Calculated properties

Compound, Symmetry, Method, Absorption edge at α = 10 μm⁻¹ [eV], Reflectance at 589 nm [%], RI at 589 nm, Imaginary part of the refractive index at 589 nm, RI at 193 nm, Imaginary part of the refractive index at 193 nm
Ca₂HgO₂I₂, #12, LAK, 3.657, 14.22, 2.211, 0.000, 2.199, 1.996